At the r2SCAN meta-GGA level, NaIr4S8 in No. 8 shows an Ir 5d projected DOS at the Fermi level (states/eV per Ir atom) of 0.37 and a S 3p projected DOS at the Fermi level (states/eV per S atom) of 0.27.

According to r2SCAN meta-GGA, ZrFeSi in P4/nmm has a heat of formation of -0.7 eV atom⁻¹.